Calculated properties

L12 Ni3Pd, (111) surface, 4.2 Å film by AM05 → calculated band gap 0.00 eV
ordered Mg0.5Zn0.5S0.5Se0.5 (R3m), (11-20) surface, 4.0 Å film by HSE06@PBE → calculated band gap 4.04 eV
CuNiCoRu (I-4m2), (100) surface, 5.3 Å film by LDA → calculated band gap 0.00 eV
zinc selenide, film, in (110) orientation,, about 8 Å thick, with Te for the outermost Se by HSE06 → calculated band gap 2.61 eV
PtK2C2, film, in (11-20) orientation,, about 10 Å thick (on the ordered crystal's own axes) by HSE06@PBE → calculated band gap 1.51 eV
BiSb7Te12 (R3m), ultrathin sheet, 1 layer by PBE+D3(BJ) → calculated band gap 0.80 eV
InAuTe2 (R3m), (11-20) surface, 6.8 Å film by PBE → calculated band gap 0.32 eV
NaC (I41/acd), (110) surface, 7.1 Å film by PBE0@PBE → calculated band gap 5.32 eV
PdAg2O2 (Immm), (100) surface, 9.2 Å film by r2SCAN → calculated band gap 0.00 eV
Ga2NAs (P3m1), (11-20) surface, 5.4 Å film by PBEsol → calculated band gap 0.53 eV
ordered Cd0.5Zn0.5Br2 (C2/m), ultrathin sheet, 2 layers by PBE+D3(BJ) → calculated band gap 3.11 eV
zinc-blende indium nitride, (110) surface, 5.4 Å film by HSE06 → calculated band gap 1.34 eV; vs measured: bulk InN (zincblende, F-43m): band gap 0.61 eV (direct)
GaBN2 (P3m1) by r2SCAN+rVV10 → calculated band gap 3.76 eV
ordered CdSe0.5Te0.5 (P3m1), (11-20) surface, 9.1 Å film by PBE+D3(BJ) → calculated band gap 1.48 eV
ordered Sr0.5Ca0.5TiO3 (I-42m) by HSE06 → calculated band gap 3.60 eV
Sn2TiO6 (C222) by HSE06 → calculated band gap 4.61 eV